We ran PBEsol on Rb3KBa4Ti4Nb4O24 [R3m] and found that its highest e31,f of a substrate-clamped film is 16.79 C m⁻² and its maximum piezoelectric energy-harvesting FOM (e31,f)²/(ε_0ε_r) is 143.6 GPa.